With r2SCAN meta-GGA, we obtain for InGa5N6 in Cm (+3% uniaxial strain along [001], other dimensions held) an avg. NN distance rNN of 1.977 Å, a distance from nitrogen to the closest atom in its first coordination shell of 1.925 Å and a longest N–X distance (X = first-shell neighbor) of 2.176 Å.
Experiment gives Ta (Im-3m) a shear modulus of 69 GPa (0 K), a Young's modulus of 186 GPa (bulk), a C11 of 260.2 GPa (bcc, 298 K) and a C12 of 161 GPa (bcc). Calculations on Ta in Im-3m with optB88-vdW yield a D(E) averaged from about 0.2 eV below to about 0.2 eV above EF of 1.372 states/eV per atom, a mean Fermi speed of 5.883 10⁵ m/s, an arithmetic mean of the Voigt and Reuss shear moduli of 65.09 GPa, a polycrystalline Young's modulus (Hill) of 176.2 GPa, an elastic stiffness constant C11 of 273.8 GPa and an elastic stiffness constant C12 of 163.9 GPa.
With PET-OMAD-S (machine-learned potential), we obtain for monoclinic Sn2SiGeS4Se4 in C2 a volume of 27 A^3/atom.
With DFT (PBEsol), we obtain for PtNiCu6 in P4/mmm (+4.5% biaxial strain in the (001) plane) a D(E) averaged from about 0.2 eV below to about 0.2 eV above EF of 0.442 states/eV per atom and an average in-plane stress (tensile positive) of 1.536 GPa.